formula & space group & case & method & calculated band-gap energy [eV] \\
\hline
Ge$_{2}$STe & Cm & biaxially strained by +1% in the (001) plane & HSE06 & 0.90 \\